DFT results

According to r²SCAN+rVV10, a Pt atom (bonded to 4 C, and to 3 Ru of the surface) of intact adsorbed Pt(MeCp)Me3 on Ru(0001), with a quarter layer of O in hcp hollows (2×2) (coverage 0.99 per nm²) (remark: partly dissociated, with a bond stretched by over 18%) has a shortest Pt-C bond distance of 2.12 Å, a longest Pt–C bond length of 2.22 Å, a min. Pt-Ru bond length (to surface) of 2.58 Å, a max. Pt-Ru bond length (adsorbate-substrate) of 2.75 Å and a vertical offset Δz from the highest non-H atom of the pre-adsorption surface of 1.1 Å.